Calculated properties

1. ScPtAu₂ [P4/mmm, tetragonal], on the lattice of ScPtPd2: r²SCAN average nearest-neighbor distance 2.808 Å, average distance from the Au site to its 12 nearest neighbors 2.811 Å
2. Fe₃PdPtNi₇ [Pmmm, orthorhombic]: HSE12s (remark: doubtful: the cell isn't fully relaxed) net magnetization 1.47 μB per atom
3. C₄H₇I₂NTe₂ [Cc, monoclinic], +3.6% uniaxial strain along [001], other dimensions held: PBEsol (remark: doubtful) electron effective mass 2.04 mₑ
4. TiPt3S3Se5 [P3m1]: HSE06+D3(BJ) DOS near EF (about ±0.4 eV) 0.118 states/eV per atom
5. rhombohedral UCdO₄, +3% biaxial strain in the (0001) plane: r²SCAN unit-cell edge length a 3.967 Å, length of lattice vector c 16.97 Å, calculated density 8.928 g cm⁻³, average nearest-neighbor distance 2.142 Å, shortest center-to-vertex distance in the U coordination polyhedron 1.947 Å, longest U bond length in the first coordination shell 2.342 Å [lab value: unstrained UCdO4 (α, R-3m): a = 3.864, c = 17.46 Å (powder diffraction)]
6. CuSbTe [Pmn2₁, orthorhombic]: PBEsol V/N 23.3 Å^3/atom
7. CuAl2-type In2Cu [I4/mcm]: r²SCAN unit-cell edge length a 6.613 Å, length of lattice vector c 5.377 Å, calculated density 8.282 g cm⁻³, average nearest-neighbor distance 2.774 Å
8. Fe₃Sn₄ [C2/m, monoclinic]: r²SCAN unit-cell edge length a 12.49 Å, unit-cell edge length b 4.205 Å, length of lattice vector c 5.344 Å, calculated density 8.001 g cm⁻³, average nearest-neighbor distance 2.619 Å, conventional unit-cell parameter β 108.2 degrees
9. Mn₃Sn₂S₂ [R3̄m, rhombohedral]: HSE06 net magnetization 1.33 μB per atom
10. Ta₃Co₇RuAl [P3m1, trigonal]: PET-OMat-S (machine-learned potential) lowest ω_opt(Γ) (< 0 if imaginary) 29.97 cm^-1
11. μ-phase Ta₇Ni₆: MACE-MPA-0 (machine-learned potential) elastic constant C44 67.83 GPa, Poisson's ratio (Voigt–Reuss–Hill average) 0.335, speed of sound (longitudinal, polycrystalline) 4.784 km/s, polycrystalline transverse sound velocity 2.385 km/s, Debye temperature ΘD from the average sound velocity 325.8 K
12. Te [R-3], at 0.5 GPa: TASK calculated smallest direct gap 1.303 eV [lab value: Te (P3121) at ambient pressure: band gap 0.33 eV (0 K)]